Computed values

At the DFT (PBEsol) level, interfacial Al at coincident Cu(111)/Mo(110) (1.11 nm² of interface per solute atom, supercell with 10:8 surface cells, rotation angle 5.3°, in-plane strains in Mo of 0.3% and -1.7%) (remark: the same calculation in r2SCAN missed its lab check; an idealized interface, with no sites tried inside the Mo; the conductor would break within itself first) shows a change in ideal work of separation per segregant atom, Rice-Wang thermodynamic model, segregant on the Cu fracture surface (negative if embrittling) of -0.01 eV.

According to HISS, O-vacancy defect in a-In-Ga-Zn-O of metal composition In:Ga:Zn = 4:1:1 (atomic) (23 electron-trapping sites sampled, Fermi level at the CBM) (remark: a learned potential made the glass; not checked against measurements) has a percentage of sites with q = +2 as the lowest-energy charge state of 52 % and a percentage of sites with q = 0 as the lowest-energy charge state of 48 %.

At the RPBE//rev-vdW-DF2 level, CHC(O)O* dissociation into CO2* and CH* on Ir(111) (remark: not checked against measurements) shows a reaction energy for separately adsorbed reactants and products of -1.05 eV.

At the DFT (r2SCAN) level, the intrinsic stacking fault on (111) in ZnSe [F-43m] (with 10×10²⁰ free electrons per cm³) (remark: not checked against measurements) shows a fault energy per unit area of 27.3 mJ/m².